C at the Ru(0001)/N-terminated wurtzite AlN(000-1) coincidence interface, A = 0.76 nm² per solute, coincidence lattice of 4:3 surface meshes, azimuthal rotation 30°, AlN strained by 0.5% and 0.5% / RPBE (remark: the same calculation in r2SCAN missed its lab check; an idealized interface, with no sites tried inside the AlN; includes a transfer of charge that parted faces wouldn't have) / Rice-Wang change in the work of separation per solute atom (negative if embrittling) (solute on the AlN fracture surface): -2.28 eV
B3 aluminum phosphide, Y substituting for Al (YAl), neutral charge state / HSE06 (partly with r2SCAN force constants) + T-matrix and Boltzmann transport (remark: the same calculation in r2SCAN missed its lab check; from a small supercell, whose images affect the defect strongly) / threshold defect concentration (lowering the lattice thermal conductivity at 300 K by 10%): 2.1e+18 cm⁻³ / threshold defect concentration (lowering the lattice thermal conductivity at 300 K by 50%): 5.8e+19 cm⁻³
a-InGaZnO (In:Ga:Zn = 2:3:1), O atom (neighbours Ga at 1.87 Å (which has 5 O), Ga at 1.87 Å (4 O), In at 2.14 Å (6 O); 2.33 Å from the defect) at interstitial H (charge -1; as H on metal; nearest metals In at 1.8 Å, Ga at 1.8 Å, Zn at 2.8 Å, Ga at 3.0 Å and In at 3.1 Å) / LAK on r2SCAN geometries (remark: such values missed their lab check; a learned potential made the glass; usually not the lowest form at this charge) / quadrupole coupling C_Q of ¹⁷O: 6.21 MHz / field-gradient asymmetry η: 0.17
CrB-type AlZr, (110) surface orientation, [001] transport direction, no grain boundaries, purely diffuse surface scattering / r2SCAN + a Boltzmann size-effect model (remark: not checked against measurements; its bulk resistivity comes from a calculation that missed its lab check) / square-wire resistivity at 295 K (5 nm wide): 70.6 μΩ cm / square-wire resistivity at 295 K (10 nm wide): 56.7 μΩ cm / square-wire resistivity at 295 K (20 nm wide): 49.3 μΩ cm
a vacancy of Ga in free-standing monolayer GaTe / r2SCAN+rVV10 (remark: a further charge may be stable) / most stable charge with Fermi level in mid gap: -1 e
a-InGaZnO (In:Ga:Zn = 4:2:3), O atom (bonded to 1 Ga and 3 Zn; 3.37 Å from the defect) at an O vacancy (charge 0; the missing O was bonded to 3 In; nearest metals In at 1.5 Å, In at 2.1 Å, In at 2.5 Å, Zn at 2.8 Å and Zn at 3.3 Å) / LAK on r2SCAN geometries (remark: such values missed their lab check; a learned potential made the glass) / quadrupole coupling C_Q of ¹⁷O: -3.71 MHz
[Ga(C3H4N2)2(H2O)4]³⁺ dissolved in water, octahedral, singlet, ligand bound by 2 ring N, protonated at ring N ×2; ligand, in any protonation state: pyrazole / ωB97M-V/SMD//B3LYP-D4 with no outer waters / intrinsic atomic orbital charge on Ga: 1.32 e / mean intrinsic atomic orbital charge per pyrazole ligand: 0.35 e / mean intrinsic atomic orbital charge per water ligand: 0.25 e / intrinsic atomic orbital charge on the most positive H: 0.456 e
Ni-doped m-Hf0.5Zr0.5O2 (P21/c), 6.25 cat% Ni, with 3.12% compensating O vacancies, fully relaxed, single Hf15Zr15Ni2O62 SQS / r2SCAN+rVV10 / mean Bader charge of Ni: 1.30 e / mean Bader charge of Hf: 2.72 e / mean Bader charge of Zr: 2.67 e / mean Bader charge of O: -1.35 e
an isolated pair of neutral Li and Si atoms, lowest electronic state found, the interaction energy over the bare nuclei's repulsion / scalar-relativistic r2SCAN (remark: not checked against measurements) / screening function (1.2 Å apart): 0.0166 / screening function (1.3 Å apart): 0.0131 / screening function (1.4 Å apart): 0.00994 / screening function (1.5 Å apart): 0.00627 / screening function (1.6 Å apart): 0.00307 / screening function (1.8 Å apart): -0.00186
GaCl3(ads) on a-HfO2, OH site density 6.7 /nm², adsorbed without dissociation, 0.84/nm² / r2SCAN+rVV10 (remark: one small patch, and a learned potential made the glass; a bond of the surface opens) / shortest bond from adsorbate Cl to surface Hf: 3.05 Å / shortest bond from adsorbate Ga to surface O: 1.84 Å / shortest hydrogen bond (O-H···Cl, from the surface's H to the acceptor): 2.14 Å / largest change in Ga-Cl bond length on adsorption: 0.114 Å
InGaZnO4 (IGZO) (space group P2/m), Ga–O defect pair (Ga_{Zn}–O_{i}), Ga and Zn ordered in rows, charge 0, spin 1/2, about C1 symmetry, nucleus: Ga with 5 O at 1.88 to 1.92 Å, part of the defect, 1.88 Å from the atom with the most spin / HSE06 hybrid DFT (remark: this charge is never the stable one; the isotropic part lacks core polarization) / isotropic ⁶⁹Ga hyperfine coupling a: -106 MHz / axial ⁶⁹Ga hyperfine coupling b (A∥ = a + 2b): 2.33 MHz
Li2AuSn2 (space group I41/amd), r2SCAN structure / r2SCAN + Boltzmann transport with a constant mean free path (remark: this method missed its lab check) / apparent carrier density from the size of the mean Hall coefficient at 295 K: 1.03 ×10²² cm⁻³ / Hall mobility at 295 K per nm of mean free path: 3.21 cm²/(V s)
N_O in amorphous In-Ga oxide (In:Ga = 2:1), on a threefold-coordinated O site with Ga (1.87, 1.92 Å) and In (2.24 Å) neighbors in the pristine host / HSE06 (relaxed in HSE06) (remark: a learned potential made the glass; not checked against measurements, and a related check on crystals missed; one site in one model; may include the glass's own relaxation) / effective correlation energy U: -1.23 eV
cubic gallium arsenide, interstitial O (O_{i}), Δμi = 0 for all elements, relative to the elemental phases / r2SCAN with HSE06 band edges (remark: a lower state may be missing; not checked against measurements) / formation energy with Fermi level in mid gap: -0.79 eV / most stable charge with Fermi level in mid gap: 0.00 e
Ta (tantalum) (space group Im-3m), Si_{i} diffusion / optB86b-vdW on r2SCAN geometries (remark: not checked against measurements; activation energies built on it missed their lab check) / migration barrier (in all three dimensions): 0.44 eV
carbon replacing one aluminum atom in the outermost layer of the (110) surface of RuAl terminated by aluminum and ruthenium, structural relaxation displaces carbon from the site / BEEF-vdW on rescaled rev-vdW-DF2 geometries (remark: the same calculation in rev-vdW-DF2 missed its lab check on pure metals) / substitution energy (C taken from gaseous CH4 minus 2 H2, Al returned to solid Al): 3.75 eV / segregation energy (from the like site 4.2 Å deep, negative if this site is favored): -1.20 eV
alpha-alumina, As substituting for Al (AsAl), Δμi = 0 for all elements, relative to the elemental phases / HSE06 hybrid DFT (remark: not checked against measurements) / formation energy with Fermi level in mid gap: 7.97 eV / most stable charge with Fermi level in mid gap: 0.00 e / formation energy with Fermi level at valence band top (charge +2): 0.59 eV / formation energy with Fermi level at valence band top (charge 0): 7.97 eV / formation energy with Fermi level at valence band top (charge -1): 14.03 eV / formation energy with Fermi level at valence band top (charge -2): 20.43 eV
phosphosilicate glass (P/Si molar ratio 0.125, simulated as Si32P4O74), reaction P-O + HCl → P-Cl + H-O of one molecule with one P-O bond, bond with the minimum transition-state energy among those sampled / PBE0-D3(BJ) on r2SCAN+rVV10 geometries (remark: barely checked against measurements; the glass is a bond-switching model; probably about 0.2 eV too low, to judge by coupled cluster on molecules; a higher saddle may lie on the way) / activation barrier (from the molecule's lowest state beside the bond): 1.55 eV
octafluorocyclobutane adsorbed on bare NiAl(110), adsorbed without dissociation, 1.08/nm² / vdW-DF2 (remark: the same calculation in r2SCAN+rVV10 missed its lab check) / adsorption energy (negative if bound): -0.30 eV
wurtzite-structure ZnO with 16.7% of its cation sites occupied by Mg, (0001) film, -2% biaxial strain, one Zn40Mg8O48 SQS, single-domain / r2SCAN+rVV10 (remark: this method missed its lab check) / piezoelectric constant d33,f of a clamped film (along its normal): 4.37 pm/V
clean C54 TiSi2(001) surface, surface Ti atom (bonded to 8 Si, and to S of the adsorbate; level with the adsorbate-free surface's top heavy atom) beside intact adsorbed EtSH, adsorbed at a surface density of 0.64 × 10¹⁴ per cm² / r2SCAN on r2SCAN+rVV10 geometries (remark: the thin slab distorts; the surface is metastable, as it has a lower form) / Bader charge of Ti (ground state): 1.27 e / Bader charge of Ti (with the core hole, counting its charge): 0.87 e
carbon outdiffusion at the rhodium (100) surface, 1.7 × 10¹⁴ C atoms/cm², migration from the most favorable site 2.15–4.3 Å deep to the most favorable one no deeper than 2.15 Å / RPBE on rescaled rev-vdW-DF2 geometries / overall barrier (without zero-point energy): 1.62 eV
SiBrI2⁺ formation from gas-phase SiBrI3 (e⁻ + SiBrI3 → SiBrI2⁺ + I + 2e⁻) / r2SCAN-D4//ωB97X-D3(BJ) (remark: not checked against measurements) / thermochemical threshold energy at 0 K: 10.13 eV
gas-phase ligand exchange NbH3Cp2 + Al(CH3)3 → NbH2(CH3)Cp2 + AlH(CH3)2 / transition-state theory with Eckart tunneling on PBE0-D3(BJ)//ωB97X-D3(BJ) (remark: not checked against measurements) / log10 of the rate constant in cm³ molecule⁻¹ s⁻¹ (100 °C, high-pressure limit): -30.6 / log10 of the rate constant in cm³ molecule⁻¹ s⁻¹ (200 °C, high-pressure limit): -27.4 / log10 of the rate constant in cm³ molecule⁻¹ s⁻¹ (300 °C, high-pressure limit): -25.3 / log10 of the rate constant in cm³ molecule⁻¹ s⁻¹ (400 °C, high-pressure limit): -23.8
Zn7Mo (space group Fm-3m), r2SCAN-relaxed structure / HSE06 + Boltzmann transport with a constant mean free path (remark: not checked against measurements) / transverse orbital magnetoresistance Δρ/ρ (averaged over three axes, with field times mean free path at 100 T nm): 1.1 % / transverse orbital magnetoresistance Δρ/ρ (averaged over three axes, with field times mean free path at 1000 T nm): 37 % / longitudinal orbital magnetoresistance Δρ/ρ (averaged over three axes, with field times mean free path at 100 T nm): 0.30 % / longitudinal orbital magnetoresistance Δρ/ρ (averaged over three axes, with field times mean free path at 1000 T nm): 6.9 %
reaction Mo(C2H4)(CO)4(g) + e⁻ → Mo(CO)4(g) + C2H4⁺(g) + 2e⁻ / ωB97M-V//ωB97X-D3(BJ) (remark: not checked against measurements) / thermochemical threshold energy at 0 K: 11.52 eV
amorphous In-Zn-O with In:Zn = 1:3, Zn atom (bonded to 4 O; 2.65 Å from the defect) at an O vacancy (charge +2; the missing O was bonded to 4 Zn; nearest metals Zn at 2.4 Å, Zn at 2.5 Å, Zn at 2.5 Å, Zn at 2.6 Å and Zn at 2.8 Å) / r2SCAN meta-GGA (remark: not checked against measurements; a learned potential made the glass; without the cell's charged background, about 0.2 eV higher per unit of positive charge; with the core hole its sign may differ) / initial-state Zn 1s binding-energy shift (relative to its element's mean in the defect-free film): -0.15 eV / initial-state Zn 1s binding-energy shift (relative to the same atom without the defect): 0.02 eV
the reaction NiCl2* + SiCl3* → NiCl* + SiCl4* on Ni-terminated δ-Ni2Si(100) (axes b < a < c) / r2SCAN+rVV10//rev-vdW-DF2 (remark: the same calculation in rev-vdW-DF2 missed its lab check; further bonds break past the saddle) / activation barrier from the separately adsorbed reactants: 1.39 eV
substitution step from [SiO(OH)3]⁻ to [Si(C6H6O7)(OH)3]⁻ in water (C6H8O7 consumed, H2O released), ligand, in any protonation state: citrate / PBE0-D3(BJ)/SMD//B3LYP-D4 with 12 explicit outer waters (remark: not checked against measurements, and ωB97M-V/SMD's mean absolute error on binding constants is 1.8 log units) / log10 of the equilibrium constant at 25 °C: 2.9
octafluorocyclobutane adsorbed on W(110), with half a layer of O in threefold hollows (2×1), adsorbed without dissociation, 0.88/nm² / rev-vdW-DF2 (remark: not checked against measurements) / adsorption energy (negative if bound): -0.32 eV
the gas-phase dissociative ionization e⁻ + ReO2F2 → ReOF2⁺ + O + 2 e⁻ / B2GP-PLYP-D3(BJ)//ωB97X-D3(BJ) (remark: not checked against measurements; a ground state's spin is unsure) / thermochemical threshold energy at 0 K: 15.54 eV
clean Ru(0001), Cl atom (in Cl2Ti; bonded to Ti, and to Ru of the surface; one of 2 alike) of the adsorbed product of the step TiCl3* → TiCl2* + Cl* (earlier: TiCl4 dissociates at its bond to Cl), adsorbed at a surface density of 0.99 × 10¹⁴ per cm² / r2SCAN on r2SCAN+rVV10 geometries (remark: the product may have lower forms) / Bader charge of Cl (ground state): -0.61 e / Bader charge of Cl (with the core hole, counting its charge): -0.04 e / adsorbate's gain of Bader electrons with the core hole (which overstates the charge transfer): 0.65